Crystal	Case	Theory	Remark	Result
W (110), bare	(cyclopentadienyl)trimethoxohafnium adsorbed on a full inhibitor layer of aniline (bound by aniline → C6H6N* + ½ H2; 2.7 per nm²), 1.48 nm² of surface per supercell	transition-state theory on optB88-vdW//r2SCAN+rVV10	not checked against measurements; with estimated vibrations	Arrhenius activation energy of molecular desorption at 250 °C 0.92 eV; log10(k_des/s⁻¹) for molecular desorption at 150 °C 7.3; log10(k_des/s⁻¹) for molecular desorption at 250 °C 9.4; log10(k_des/s⁻¹) for molecular desorption at 350 °C 10.9
TiN(111) + 1 ML O (next-layer N sites) + 1/3 ML H (on O)	tetrakis(tert-butoxo)hafnium adsorbed, 1.62 nm² of surface per supercell	transition-state theory on r2SCAN+rVV10	not checked against measurements; a lower, reacted state exists	Arrhenius activation energy of molecular desorption at 250 °C 1.68 eV; log10(A_des / s⁻¹) for molecular desorption at 250 °C 26.2; log10(k_des/s⁻¹) for molecular desorption at 150 °C 6.3; log10(k_des/s⁻¹) for molecular desorption at 250 °C 10.1; log10(k_des/s⁻¹) for molecular desorption at 350 °C 12.7
(110) face of molybdenum with a half monolayer of atomic oxygen adsorbed in threefold hollow positions (2×1 periodicity)	MoCl5 adsorbed on a full inhibitor layer of butanethiol (bound by BuSH → C4H9S* + ½ H2; 5.0 per nm²), less one molecule per cell,, 1.82 nm² of surface per supercell	transition-state theory on optB88-vdW//r2SCAN+rVV10	not checked against measurements; each molecule is taken to wait as the bound ion; the adsorbed precursor is ionized, so this holds only at about one per cell; the reference layer relaxed to a lower form; with estimated vibrations	Arrhenius activation energy of molecular desorption at 400 °C 1.39 eV; log10(k_des/s⁻¹) for molecular desorption at 250 °C 3.4; log10(k_des/s⁻¹) for molecular desorption at 400 °C 6.4; log10(k_des/s⁻¹) for molecular desorption at 550 °C 8.3
Ru(0001), with a quarter layer of O in hcp hollows (2×2)	MoCl5 adsorbed on a full inhibitor layer of aniline (bound by aniline → C6H6N* + ½ H2; 4.0 per nm²), less one molecule per cell,, 1.76 nm² cell	transition-state theory on optB88-vdW//r2SCAN+rVV10	not checked against measurements; with estimated vibrations	Arrhenius activation energy of molecular desorption at 400 °C 3.00 eV; log10(k_des/s⁻¹) for molecular desorption at 250 °C -10.1; log10(k_des/s⁻¹) for molecular desorption at 400 °C -3.7; log10(k_des/s⁻¹) for molecular desorption at 550 °C 0.4
a-SiO2 (4.1 OH/nm²)	(cyclopentadienyl)tris(dimethylamido)hafnium adsorbed on a full inhibitor layer of octylphosphonic acid (bound by OctPO3H2 + OH* → PC8H18O3* + H2O; 4.1 per nm²), less one molecule per cell,, 1.45 nm² of surface per supercell	transition-state theory on r2SCAN+rVV10	not checked against measurements; one patch of a glass that a learned potential made; the reference layer relaxed to a lower form; the slab has a lower form; with estimated vibrations	Arrhenius activation energy of molecular desorption at 250 °C 0.75 eV; log10(A_des / s⁻¹) for molecular desorption at 250 °C 19.1; log10(k_des/s⁻¹) for molecular desorption at 150 °C 10.1; log10(k_des/s⁻¹) for molecular desorption at 250 °C 11.9; log10(k_des/s⁻¹) for molecular desorption at 350 °C 13.0
amorphous HfO2 bearing 6.7 fluorine atoms per square nanometer	MoCl5 adsorbed on a full inhibitor layer of butanethiol (bound by BuSH + F* → C4H9S* + HF; 4.2 per nm²), 1.19 nm² of surface per supercell	transition-state theory on r2SCAN+rVV10	not checked against measurements; one patch of a glass that a learned potential made; the slab has a lower form; with estimated vibrations	Arrhenius activation energy of molecular desorption at 400 °C 0.62 eV; log10(A_des / s⁻¹) for molecular desorption at 400 °C 16.5; log10(k_des/s⁻¹) for molecular desorption at 250 °C 10.5; log10(k_des/s⁻¹) for molecular desorption at 400 °C 11.9; log10(k_des/s⁻¹) for molecular desorption at 550 °C 12.7
amorphous WO3 with 4.1 OH per nm² (a model of tungsten's native oxide)	H2 adsorbed on a full inhibitor layer of acetic acid (bound by AcOH + OH* → C2H3O2* + H2O; 3.4 per nm²), 1.46 nm² cell	transition-state theory on ωB97M-V//r2SCAN+rVV10	r2SCAN+rVV10 missed its lab check on layers' densities and losses; one patch of a glass that a learned potential made; the reference surface relaxed to a lower form	Arrhenius activation energy of molecular desorption at 250 °C 0.04 eV; log10(k_des/s⁻¹) for molecular desorption at 150 °C 12.2; log10(k_des/s⁻¹) for molecular desorption at 250 °C 12.3; log10(k_des/s⁻¹) for molecular desorption at 350 °C 12.4; log10(k_des/s⁻¹) for molecular desorption at 450 °C 12.4
amorphous Si3N4 with surface densities of 4.3 NH2 and 4.3 NH per nm²	bis(ethylcyclopentadienyl)ruthenium adsorbed on a full inhibitor layer of 1,2-ethanedithiol (bound by ethanedithiol + NH2* → C2H5S2* + NH3; 3.4 per nm²), 1.16 nm² of surface per supercell	transition-state theory on ωB97M-V//r2SCAN+rVV10	not checked against measurements; crowded by its periodic images; one patch of a glass that a learned potential made; the reference layer relaxed to a lower form; the slab has a lower form; with estimated vibrations	Arrhenius activation energy of molecular desorption at 250 °C 0.77 eV; log10(k_des/s⁻¹) for molecular desorption at 150 °C 9.0; log10(k_des/s⁻¹) for molecular desorption at 250 °C 10.8; log10(k_des/s⁻¹) for molecular desorption at 350 °C 12.0
clean NiSi(010) (Pnma setting, b the shortest axis)	bis(cyclopentadienyl)ruthenium adsorbed, 1.13 nm² of surface per supercell	transition-state theory on r2SCAN+rVV10	not checked against measurements; the adsorbed molecule has a nearly broken bond; the slab has a lower form	Arrhenius activation energy of molecular desorption at 250 °C 2.27 eV; log10(A_des / s⁻¹) for molecular desorption at 250 °C 17.3; log10(k_des/s⁻¹) for molecular desorption at 150 °C -9.7; log10(k_des/s⁻¹) for molecular desorption at 250 °C -4.6; log10(k_des/s⁻¹) for molecular desorption at 350 °C -1.1; log10(k_des/s⁻¹) for molecular desorption at 450 °C 1.4
Cu (111), bare	bis(cyclopentadienyl)dimethylhafnium adsorbed on a full inhibitor layer of pyridine (bound by pyridine → C5H4N* + ½ H2; 4.7 per nm²), 1.48 nm² of surface per supercell	transition-state theory on optB88-vdW//r2SCAN+rVV10	not checked against measurements; with estimated vibrations	Arrhenius activation energy of molecular desorption at 250 °C 0.66 eV; log10(k_des/s⁻¹) for molecular desorption at 150 °C 9.9; log10(k_des/s⁻¹) for molecular desorption at 250 °C 11.5; log10(k_des/s⁻¹) for molecular desorption at 350 °C 12.5
hydroxylated wurtzite ZnO(0001), with 5.6 bridging OH per nm²	tricarbonyl(2,3-dimethylbutadiene)ruthenium adsorbed, 1.08 nm² cell	transition-state theory on optB88-vdW//r2SCAN+rVV10	not checked against measurements; a lower, reacted state exists; the polar slab has an unscreened field	Arrhenius activation energy of molecular desorption at 250 °C 0.76 eV; log10(k_des/s⁻¹) for molecular desorption at 150 °C 8.9; log10(k_des/s⁻¹) for molecular desorption at 250 °C 10.6; log10(k_des/s⁻¹) for molecular desorption at 350 °C 11.8; log10(k_des/s⁻¹) for molecular desorption at 450 °C 12.6